thermal ALD of Rh from Rh(MeCp)(1,3-chd) and O2 (precursor first) on Rh(100), doses: 10 Pa for 2 s then 100 Pa for 10 s, with 5 s purges, chd: 1,3-cyclohexadiene | a mean-field microkinetic model on r2SCAN+rVV10//rev-vdW-DF2 (worse than guessing on published processes) (remark: this model missed its lab check; the model has no sink for the precursor's carbon, so any that stays limits growth; saturation is unsure, as dense layers rebuild the surface; no growth of Rh, with solid RhO2 favoured; that may be false, as this functional puts deposition too far uphill) | net Rh growth per cycle at 100 °C 0.00 atoms/nm²